Relaxed structures from a DFT study of N on Si's site at the Si core of the Frank partial of vacancy type in SiC (P63mc)

They can include metastable forms and reference structures, such as a clean host or a free molecule. Learned potentials proposed many of the starting structures, and made any amorphous part.

The defect in the dipole's cell (C360NSi359, charge -1), relaxed in r2SCAN:
720
Lattice="15.9459 -19.0004 0.0069 16.0182 19.0004 0.1043 0 0 12.3107" pbc="T T T"
Si 14.175 -8.368 0.027
C 14.19 -6.49 0.043
Si 24.798 -8.025 0.069
C 19.471 -6.553 0.052
C 24.797 -6.153 0.07
Si 15.975 -5.93 0.052
Si 26.509 -5.222 0.078
C 16.021 -4.06 0.072
C 10.704 -3.709 0.056
Si 17.785 -3.438 0.067
Si 12.544 -3.336 0.08
C 17.86 -1.566 0.077
C 12.686 -1.51 0.149
Si 16.126 -0.935 0.103
C 16.126 0.93 0.117
C 8.99 2.868 0.11
C 14.296 3.412 0.13
C 19.507 3.41 0.092
Si 26.593 3.364 0.118
Si 10.736 3.75 0.136
Si 21.278 3.944 0.089
Si 16.038 4.056 0.11
C 10.691 5.61 0.103
Si 7.121 5.751 0.062
C 21.289 5.816 0.104
C 16.013 5.931 0.099
Si 23.091 6.278 0.134
Si 12.46 6.382 0.102
Si 17.777 6.566 0.094
C 7.13 7.659 0.062
C 23.084 8.17 0.108
C 12.469 8.262 0.088
C 17.77 8.461 0.086
Si 10.661 8.694 0.082
Si 15.994 9.081 0.085
C 10.662 10.577 0.07
Si 10.977 -0.868 0.208
Si 14.392 1.552 0.159
C 24.77 3.01 0.186
C 11.042 0.92 0.265
Si 9.222 1.026 0.382
Si 25.029 1.171 0.375
Si 6.355 0.23 1.225
C 7.995 -3.322 1.409
Si 4.456 -2.307 1.431
C 4.494 -0.357 1.36
N 23.778 0.7 1.446
C 16.792 -16.749 1.5
C 18.624 -14.197 1.53
C 13.25 -14.021 1.534
Si 15.041 -13.478 1.536
C 9.726 -11.122 1.542
C 7.944 -8.4 1.52
Si 11.511 -8.153 1.55
C 6.163 -5.681 1.487
Si 7.967 -5.23 1.472
C 2.628 -2.902 1.465
Si 0.793 0.328 1.463
Si 27.22 0.62 1.495
Si 22.173 1.423 1.542
C 6.352 2.287 1.48
Si 2.67 2.88 1.485
Si 20.411 -13.515 1.55
C 15.047 -11.563 1.553
C 20.404 -11.585 1.573
Si 18.609 -10.995 1.563
Si 13.284 -10.829 1.554
C 18.596 -9.097 1.576
C 13.264 -8.934 1.563
C 23.925 -8.738 1.602
Si 16.827 -8.457 1.573
Si 22.121 -8.293 1.59
C 16.837 -6.568 1.589
C 22.121 -6.42 1.595
C 11.515 -6.269 1.558
Si 18.603 -5.938 1.592
Si 13.334 -5.833 1.583
Si 23.871 -5.669 1.604
C 18.634 -4.067 1.605
C 13.391 -3.984 1.615
C 23.845 -3.832 1.608
Si 15.175 -3.418 1.616
Si 20.386 -3.409 1.601
Si 9.814 -3.012 1.598
C 29.105 -2.915 1.608
Si 25.462 -2.822 1.602
C 15.269 -1.554 1.645
C 20.47 -1.548 1.602
Si 23.893 -1.016 1.62
Si 18.72 -0.94 1.615
C 30.904 -0.297 1.597
C 18.714 0.924 1.609
Si 16.972 1.56 1.645
Si 29.215 3.051 1.64
Si 8.04 3.311 1.625
C 22.123 3.276 1.626
C 16.903 3.437 1.646
Si 18.654 4.046 1.631
C 8.033 5.223 1.612
C 13.373 5.846 1.643
C 18.647 5.924 1.632
Si 9.78 6.105 1.635
Si 15.129 6.54 1.636
Si 20.426 6.491 1.632
C 9.799 7.99 1.622
Si 7.984 8.383 1.603
C 15.123 8.428 1.625
C 20.421 8.378 1.627
Si 23.996 8.705 1.64
Si 13.329 8.952 1.624
Si 18.66 9.071 1.623
C 13.316 10.854 1.612
C 18.643 10.972 1.612
Si 11.507 11.322 1.608
Si 22.202 11.405 1.614
Si 16.859 11.635 1.61
C 11.488 13.244 1.604
C 16.84 13.558 1.599
Si 13.213 14.109 1.603
Si 18.638 14.173 1.591
Si 14.97 16.765 1.591
Si 13.545 -0.914 1.683
C 13.566 0.928 1.71
C 27.413 2.581 1.662
C 11.681 3.325 1.684
Si 23.911 3.663 1.737
Si 13.413 3.994 1.667
C 23.946 5.555 1.688
Si 25.749 5.969 1.654
C 9.946 -1.179 1.778
Si 11.828 1.509 1.777
C 8.762 -0.069 2.033
C 7.282 -0.563 2.607
Si 7.178 -2.514 2.903
Si 3.566 0.306 2.935
Si 15.88 -16.095 3.048
C 8.829 -5.957 3.029
Si 5.311 -4.952 3.019
C 5.345 -3.006 2.979
C 1.72 -0.323 2.985
C 3.591 2.239 3.014
Si 5.407 2.91 3.03
C 14.053 -16.682 3.062
C 15.921 -14.17 3.068
Si 17.717 -13.554 3.074
Si 12.364 -13.325 3.076
C 17.72 -11.635 3.097
C 12.373 -11.402 3.086
Si 15.944 -10.967 3.095
Si 21.267 -10.879 3.119
Si 10.631 -10.582 3.081
C 15.935 -9.073 3.108
C 21.253 -8.99 3.123
C 10.597 -8.687 3.082
Si 14.175 -8.368 3.104
Si 19.471 -8.433 3.118
Si 24.796 -8.023 3.141
Si 8.844 -7.859 3.057
C 14.19 -6.489 3.12
C 19.475 -6.548 3.13
C 24.794 -6.149 3.141
Si 15.976 -5.93 3.13
Si 21.229 -5.863 3.135
Si 10.656 -5.576 3.096
Si 26.502 -5.22 3.139
C 21.237 -4.005 3.144
C 10.704 -3.71 3.134
Si 17.786 -3.438 3.147
C 26.454 -3.27 3.134
Si 28.132 -2.29 3.137
C 27.991 -0.23 3.125
Si 29.937 0.373 3.129
C 21.31 0.909 3.107
Si 19.562 1.545 3.147
C 5.388 4.874 3.081
Si 7.121 5.751 3.139
C 7.13 7.66 3.139
C 10.66 10.579 3.145
Si 14.173 11.564 3.149
Si 19.54 11.581 3.149
C 14.144 13.506 3.141
C 19.528 13.504 3.132
Si 15.926 14.194 3.137
C 15.9 16.122 3.127
Si 17.725 16.752 3.108
C 16.022 -4.06 3.151
Si 12.543 -3.336 3.158
Si 22.97 -3.317 3.166
C 17.861 -1.566 3.158
C 12.685 -1.51 3.226
C 23.071 -1.457 3.214
Si 16.126 -0.934 3.181
Si 21.308 -0.923 3.166
C 16.127 0.931 3.19
Si 14.393 1.552 3.233
C 8.99 2.868 3.188
Si 26.507 3.253 3.229
C 14.297 3.413 3.206
C 19.506 3.416 3.168
Si 10.736 3.751 3.213
Si 21.271 3.969 3.163
Si 16.039 4.057 3.186
C 26.57 5.195 3.187
C 10.691 5.61 3.18
C 21.285 5.834 3.167
C 16.014 5.932 3.175
Si 23.087 6.296 3.198
Si 12.46 6.382 3.179
Si 17.778 6.567 3.169
C 23.082 8.181 3.177
C 12.468 8.263 3.166
C 17.77 8.461 3.162
Si 10.66 8.695 3.159
Si 21.327 8.941 3.165
Si 15.994 9.081 3.162
C 21.305 10.837 3.153
C 15.973 10.985 3.151
Si 10.976 -0.868 3.286
C 11.041 0.921 3.342
C 24.656 2.873 3.379
Si 9.222 1.026 3.46
C 24.174 1.558 4.044
Si 6.354 0.23 4.302
C 4.493 -0.358 4.436
Si 7.967 -5.23 4.549
C 7.995 -3.322 4.487
C 2.627 -2.902 4.541
Si 4.455 -2.307 4.508
Si 0.78 0.327 4.534
C 16.788 -16.751 4.577
C 18.622 -14.199 4.607
C 13.233 -14.041 4.611
Si 15.031 -13.49 4.609
Si 20.41 -13.516 4.627
C 15.042 -11.571 4.627
C 20.404 -11.585 4.65
C 9.733 -11.108 4.62
Si 18.609 -10.995 4.64
Si 13.282 -10.83 4.625
C 13.263 -8.935 4.635
C 7.943 -8.397 4.596
Si 11.51 -8.153 4.625
C 11.514 -6.269 4.635
C 6.162 -5.68 4.565
Si 22.263 1.561 4.581
C 6.352 2.287 4.558
Si 2.667 2.878 4.563
C 18.597 -9.096 4.653
C 23.925 -8.739 4.677
Si 16.828 -8.456 4.651
Si 22.119 -8.298 4.667
C 16.838 -6.568 4.666
C 22.117 -6.431 4.673
Si 18.604 -5.937 4.671
Si 13.333 -5.833 4.66
Si 23.865 -5.695 4.686
C 18.635 -4.067 4.684
C 13.39 -3.984 4.693
C 23.843 -3.876 4.694
Si 15.175 -3.418 4.693
Si 20.384 -3.406 4.685
Si 9.813 -3.012 4.676
Si 25.476 -2.92 4.692
C 29.092 -2.912 4.675
C 15.268 -1.553 4.722
C 20.458 -1.55 4.697
Si 24.178 -1.038 4.707
Si 18.713 -0.936 4.7
C 30.874 -0.3 4.664
Si 27.091 0.582 4.69
C 18.698 0.928 4.684
Si 16.964 1.563 4.721
C 27.37 2.524 4.745
Si 29.187 3.024 4.711
Si 8.04 3.311 4.702
C 16.901 3.44 4.723
C 22.089 3.389 4.716
Si 13.413 3.994 4.743
Si 18.653 4.05 4.711
C 8.033 5.223 4.69
C 13.374 5.846 4.72
C 18.647 5.928 4.709
Si 25.755 5.988 4.731
Si 9.78 6.104 4.713
Si 15.13 6.54 4.713
Si 20.426 6.495 4.71
C 9.799 7.989 4.699
Si 7.984 8.382 4.679
C 15.123 8.428 4.702
C 20.422 8.382 4.704
Si 23.996 8.708 4.716
Si 13.329 8.952 4.702
Si 18.66 9.072 4.7
C 13.315 10.854 4.689
C 18.642 10.973 4.689
Si 11.506 11.321 4.68
Si 22.202 11.407 4.691
Si 16.858 11.635 4.687
C 11.484 13.244 4.67
C 16.84 13.558 4.676
Si 13.208 14.109 4.675
Si 18.637 14.173 4.668
Si 14.958 16.764 4.663
Si 13.544 -0.914 4.76
C 25.111 0.602 4.784
C 13.566 0.929 4.785
C 11.681 3.325 4.761
Si 23.883 3.794 4.83
C 23.938 5.643 4.755
C 9.946 -1.179 4.856
Si 11.828 1.51 4.853
C 8.762 -0.069 5.111
C 7.282 -0.563 5.684
Si 7.178 -2.514 5.981
Si 3.563 0.305 6.009
C 14.044 -16.691 6.135
Si 15.874 -16.099 6.123
C 15.916 -14.172 6.144
Si 17.714 -13.556 6.149
Si 8.844 -7.858 6.135
C 8.828 -5.956 6.107
Si 5.311 -4.952 6.096
C 5.344 -3.006 6.056
C 1.715 -0.324 6.057
C 21.311 0.931 6.133
C 3.59 2.238 6.09
Si 5.407 2.909 6.107
Si 12.387 -13.297 6.155
C 17.718 -11.636 6.173
C 12.389 -11.383 6.166
Si 15.942 -10.97 6.17
Si 21.266 -10.882 6.196
Si 10.638 -10.576 6.159
C 15.934 -9.074 6.184
C 21.252 -8.994 6.201
C 10.599 -8.682 6.161
Si 14.174 -8.369 6.18
Si 19.472 -8.433 6.196
Si 24.798 -8.032 6.22
C 14.19 -6.49 6.197
C 19.477 -6.546 6.208
C 24.797 -6.163 6.221
Si 15.976 -5.93 6.207
Si 21.233 -5.862 6.213
Si 10.656 -5.575 6.173
Si 26.511 -5.244 6.222
C 16.021 -4.06 6.228
C 21.247 -4 6.219
C 10.703 -3.71 6.211
Si 17.784 -3.437 6.224
Si 12.543 -3.336 6.235
Si 22.985 -3.304 6.233
C 26.475 -3.317 6.223
Si 28.138 -2.312 6.221
C 17.855 -1.566 6.236
Si 21.353 -0.898 6.213
C 28.008 -0.263 6.217
Si 29.934 0.359 6.209
Si 19.564 1.549 6.208
C 5.387 4.873 6.158
Si 7.121 5.75 6.217
Si 17.778 6.568 6.248
C 7.13 7.658 6.216
C 12.47 8.26 6.243
C 17.771 8.463 6.24
Si 10.662 8.692 6.236
Si 21.324 8.947 6.246
Si 15.994 9.081 6.239
C 10.664 10.575 6.221
C 21.303 10.841 6.232
C 15.973 10.985 6.228
Si 14.172 11.563 6.225
Si 19.538 11.583 6.226
C 14.141 13.505 6.215
C 19.527 13.504 6.209
Si 15.924 14.193 6.212
C 15.897 16.122 6.199
Si 17.722 16.751 6.182
C 12.684 -1.51 6.304
C 23.144 -1.417 6.251
Si 16.122 -0.933 6.259
C 16.12 0.932 6.265
Si 14.389 1.553 6.31
C 8.99 2.868 6.265
Si 26.55 3.329 6.293
C 14.296 3.413 6.283
C 19.494 3.421 6.25
Si 10.736 3.751 6.291
Si 21.252 3.986 6.257
Si 16.038 4.057 6.264
C 26.613 5.254 6.264
C 10.692 5.61 6.258
C 16.014 5.932 6.253
C 21.279 5.85 6.258
Si 23.079 6.322 6.286
Si 12.461 6.381 6.257
C 23.08 8.199 6.26
Si 10.976 -0.868 6.363
C 11.042 0.921 6.42
C 24.726 3.123 6.373
Si 9.222 1.026 6.537
Si 24.472 1.296 6.51
Si 6.354 0.23 7.379
C 4.492 -0.358 7.511
C 6.162 -5.68 7.643
Si 7.967 -5.23 7.627
C 7.995 -3.322 7.565
C 2.626 -2.902 7.617
Si 4.455 -2.307 7.585
Si 0.785 0.325 7.609
C 6.352 2.287 7.635
Si 2.667 2.878 7.639
C 16.788 -16.752 7.652
C 18.622 -14.199 7.684
C 13.241 -14.037 7.69
Si 15.035 -13.488 7.689
Si 20.409 -13.517 7.704
C 15.045 -11.569 7.707
C 20.404 -11.587 7.727
C 9.735 -11.101 7.698
Si 18.609 -10.995 7.717
Si 13.288 -10.823 7.706
C 18.597 -9.096 7.73
C 13.264 -8.93 7.715
Si 16.827 -8.456 7.727
C 7.943 -8.394 7.677
Si 22.118 -8.304 7.744
Si 11.511 -8.151 7.704
C 16.839 -6.567 7.743
C 11.514 -6.267 7.714
Si 18.605 -5.935 7.747
Si 13.333 -5.833 7.737
C 20.478 -1.543 7.748
C 30.889 -0.304 7.739
C 18.692 0.928 7.749
Si 22.212 1.494 7.681
Si 18.636 14.173 7.745
Si 14.966 16.76 7.74
C 23.925 -8.745 7.755
C 22.114 -6.438 7.75
Si 23.862 -5.706 7.759
C 18.638 -4.064 7.759
C 13.39 -3.983 7.77
C 23.835 -3.891 7.766
Si 15.174 -3.417 7.77
Si 20.389 -3.401 7.754
Si 9.814 -3.012 7.754
Si 25.479 -2.956 7.768
C 29.103 -2.925 7.755
C 15.265 -1.553 7.799
Si 24.21 -1.08 7.812
Si 13.543 -0.913 7.838
Si 18.724 -0.934 7.766
Si 27.184 0.526 7.808
Si 16.961 1.562 7.793
C 27.382 2.518 7.811
Si 29.194 3.024 7.788
Si 8.04 3.311 7.78
C 11.681 3.325 7.839
C 16.897 3.44 7.802
C 22.103 3.358 7.786
Si 13.413 3.993 7.822
Si 18.648 4.051 7.791
C 8.033 5.223 7.767
C 23.94 5.647 7.834
C 13.375 5.845 7.798
C 18.645 5.929 7.789
Si 25.76 5.997 7.807
Si 9.781 6.104 7.79
Si 15.131 6.539 7.791
Si 20.423 6.501 7.795
C 9.801 7.988 7.777
Si 7.985 8.379 7.757
C 15.125 8.426 7.78
C 20.42 8.386 7.786
Si 23.996 8.713 7.799
Si 13.332 8.949 7.779
Si 18.659 9.074 7.779
C 13.318 10.85 7.767
C 18.641 10.974 7.767
Si 11.509 11.313 7.761
Si 22.201 11.407 7.77
Si 16.857 11.635 7.765
C 11.491 13.229 7.755
C 16.838 13.558 7.752
Si 13.212 14.101 7.754
C 9.946 -1.179 7.933
C 13.566 0.929 7.864
Si 11.828 1.51 7.932
Si 23.889 3.794 7.875
C 25.29 0.445 7.953
C 8.762 -0.069 8.189
C 7.282 -0.563 8.762
C 5.344 -3.005 9.133
Si 7.178 -2.514 9.058
C 1.724 -0.323 9.133
Si 3.567 0.306 9.086
C 14.058 -16.69 9.212
Si 15.882 -16.097 9.201
C 15.922 -14.17 9.223
Si 17.718 -13.555 9.228
Si 12.387 -13.299 9.232
C 12.388 -11.383 9.243
Si 15.945 -10.969 9.248
Si 10.639 -10.574 9.237
C 10.6 -8.681 9.24
Si 8.845 -7.858 9.215
C 8.829 -5.956 9.186
Si 5.311 -4.952 9.174
C 21.236 0.912 9.215
C 3.592 2.239 9.167
Si 5.407 2.91 9.184
C 5.388 4.874 9.235
C 17.721 -11.636 9.251
Si 21.266 -10.883 9.274
C 15.934 -9.073 9.262
C 21.251 -8.997 9.278
Si 14.176 -8.366 9.258
Si 19.471 -8.434 9.273
Si 24.8 -8.037 9.296
C 14.19 -6.488 9.275
C 19.475 -6.548 9.285
C 24.801 -6.172 9.294
Si 15.976 -5.929 9.284
Si 21.23 -5.865 9.288
Si 10.656 -5.575 9.252
Si 26.515 -5.248 9.302
C 16.021 -4.06 9.304
C 21.242 -4.003 9.293
C 10.704 -3.709 9.289
Si 17.784 -3.437 9.298
Si 12.543 -3.336 9.313
Si 22.982 -3.316 9.306
C 26.486 -3.32 9.304
Si 28.161 -2.324 9.301
C 17.856 -1.565 9.304
C 23.138 -1.425 9.325
Si 16.123 -0.933 9.332
Si 21.339 -0.909 9.283
C 28.101 -0.274 9.305
Si 29.977 0.356 9.295
C 16.125 0.932 9.345
Si 19.53 1.545 9.286
C 8.99 2.868 9.343
C 19.497 3.418 9.327
Si 21.264 3.971 9.325
Si 16.037 4.056 9.343
C 26.612 5.243 9.34
C 10.692 5.61 9.336
Si 7.121 5.751 9.295
C 21.283 5.839 9.335
C 16.014 5.931 9.332
Si 12.462 6.38 9.335
Si 17.778 6.567 9.328
C 7.13 7.658 9.295
C 23.081 8.19 9.341
C 12.471 8.259 9.321
C 17.771 8.462 9.32
Si 10.664 8.691 9.315
Si 21.326 8.944 9.327
Si 15.995 9.08 9.318
C 10.666 10.572 9.303
C 21.304 10.839 9.311
C 15.974 10.984 9.307
Si 14.174 11.561 9.304
Si 19.539 11.582 9.305
C 14.144 13.502 9.295
C 19.526 13.504 9.287
Si 15.926 14.192 9.291
C 15.904 16.12 9.278
Si 17.727 16.752 9.26
C 12.685 -1.51 9.382
Si 10.976 -0.868 9.441
Si 14.391 1.552 9.389
C 24.723 3.077 9.409
Si 26.554 3.312 9.353
C 14.295 3.413 9.363
Si 10.736 3.75 9.369
Si 23.085 6.309 9.366
C 11.042 0.921 9.498
Si 24.438 1.248 9.534
Si 9.222 1.026 9.615
Si 6.354 0.23 10.457
C 7.995 -3.322 10.642
C 4.493 -0.357 10.591
C 16.795 -16.749 10.731
C 6.162 -5.68 10.721
Si 7.967 -5.23 10.705
C 2.627 -2.901 10.696
Si 4.455 -2.306 10.663
Si 0.802 0.326 10.688
Si 22.191 1.475 10.695
C 6.352 2.287 10.713
Si 2.671 2.88 10.717
C 18.625 -14.197 10.762
C 13.245 -14.034 10.767
Si 15.039 -13.485 10.767
Si 20.411 -13.515 10.783
C 15.047 -11.567 10.785
C 20.405 -11.585 10.806
C 9.733 -11.107 10.772
Si 18.61 -10.995 10.795
Si 13.289 -10.821 10.782
C 18.596 -9.097 10.807
C 13.265 -8.929 10.793
C 23.926 -8.741 10.836
Si 16.827 -8.457 10.805
C 7.943 -8.398 10.756
Si 22.117 -8.305 10.821
Si 11.511 -8.152 10.783
C 16.836 -6.569 10.82
C 22.112 -6.442 10.827
C 11.515 -6.268 10.792
Si 18.602 -5.939 10.824
Si 13.334 -5.833 10.816
Si 23.863 -5.719 10.83
C 18.63 -4.068 10.835
C 13.391 -3.983 10.848
C 23.838 -3.915 10.832
Si 15.176 -3.417 10.848
Si 20.379 -3.41 10.827
Si 9.814 -3.012 10.832
Si 25.472 -2.962 10.839
C 29.115 -2.927 10.837
C 20.45 -1.554 10.812
Si 18.71 -0.938 10.839
C 30.927 -0.3 10.819
C 18.691 0.925 10.842
C 8.033 5.223 10.845
Si 7.985 8.381 10.836
C 13.317 10.853 10.846
C 18.643 10.972 10.846
Si 11.507 11.318 10.844
Si 22.202 11.406 10.848
Si 16.859 11.634 10.844
C 11.488 13.241 10.843
C 16.84 13.558 10.832
Si 13.216 14.102 10.836
Si 18.637 14.173 10.823
Si 14.979 16.762 10.82
C 15.27 -1.553 10.877
Si 24.194 -1.103 10.89
Si 13.545 -0.914 10.916
Si 27.243 0.502 10.852
C 13.568 0.929 10.943
Si 16.961 1.561 10.88
C 27.393 2.517 10.884
Si 29.206 3.026 10.863
Si 8.04 3.311 10.858
C 11.681 3.325 10.918
C 22.115 3.333 10.856
C 16.9 3.439 10.882
Si 23.913 3.735 10.944
Si 13.413 3.993 10.9
Si 18.653 4.047 10.868
C 23.949 5.605 10.915
C 13.374 5.845 10.877
C 18.647 5.925 10.868
Si 25.76 5.993 10.88
Si 9.78 6.104 10.868
Si 15.129 6.539 10.87
Si 20.428 6.487 10.874
C 9.8 7.988 10.855
C 15.124 8.427 10.859
C 20.422 8.376 10.866
Si 23.996 8.706 10.878
Si 13.33 8.951 10.858
Si 18.661 9.07 10.858
C 9.946 -1.179 11.011
C 25.334 0.397 10.989
Si 11.829 1.509 11.01
C 8.762 -0.069 11.266
C 7.282 -0.563 11.84
Si 7.178 -2.513 12.136
C 5.344 -3.005 12.212
C 1.725 -0.322 12.218
Si 3.568 0.307 12.168
C 3.593 2.24 12.246
C 14.062 -16.682 12.293
Si 15.885 -16.091 12.279
C 15.923 -14.166 12.302
Si 17.719 -13.552 12.306
Si 12.397 -13.289 12.309
C 17.721 -11.634 12.329
C 12.39 -11.379 12.319
Si 15.945 -10.966 12.327
Si 10.635 -10.582 12.316
C 15.935 -9.072 12.34
C 10.598 -8.687 12.318
Si 8.845 -7.859 12.291
C 8.829 -5.956 12.263
Si 10.657 -5.575 12.33
Si 5.311 -4.952 12.252
C 23.054 -1.515 12.34
Si 21.312 -0.937 12.338
C 21.311 0.9 12.303
Si 5.408 2.91 12.263
C 5.388 4.875 12.314
Si 17.728 16.753 12.341
Si 21.267 -10.88 12.353
C 21.252 -8.992 12.359
Si 19.47 -8.436 12.351
Si 21.224 -5.872 12.365
C 21.226 -4.019 12.368
Si 22.961 -3.351 12.356
C 26.474 -3.271 12.392
Si 28.174 -2.303 12.374
C 28.163 -0.259 12.354
Si 30.001 0.361 12.364
Si 19.564 1.539 12.363
C 26.619 5.263 12.414
Si 21.329 8.938 12.402
C 21.306 10.835 12.388
C 15.974 10.985 12.384
Si 14.174 11.563 12.383
Si 19.54 11.58 12.382
C 14.145 13.504 12.376
C 19.527 13.503 12.365
Si 15.928 14.193 12.371
C 15.904 16.122 12.361
